{"formula": "α-MoO₃", "case": "ultrathin sheet, thickness 1 layer", "measured": "MoO3 (Pnma): ionisation energy = 9.5 eV", "xc": "vdW-DF2", "ionisation energy [eV]": 8.64}